Calculations on the transfer of one hydrogen atom from adsorbed AlH(N(CH$_{3}$)$_{3}$) to the Al/Ru-terminated RuAl(110) surface (leaving adsorbed Al(N(CH$_{3}$)$_{3}$)) with RPBE//rev-vdW-DF2 (remark: this method puts whole depositions too far uphill) yield an energy change of the surface reaction, each species adsorbed on its own of 0.02 eV.

With harmonic transition-state theory on rev-vdW-DF2, we obtain for cyclo[C(CH$_{3}$)CH$_{2}$CH$_{2}$CH$_{2}$CH$_{2}$]_ads → cyclo[C(CH$_{3}$)CH$_{2}$CH$_{2}$CH$_{2}$CH]_ads + H_ads at the rhodium (100) surface (remark: this method missed its lab check on barriers) a 200 °C forward rate constant, log10(k/s⁻¹) of 12.3, a 300 °C forward rate constant, log10(k/s⁻¹) of 12.4, a 400 °C forward rate constant, log10(k/s⁻¹) of 12.5 and a log10 of the backward rate constant in site⁻¹ s⁻¹ at 300 °C and unit coverages of 6.7.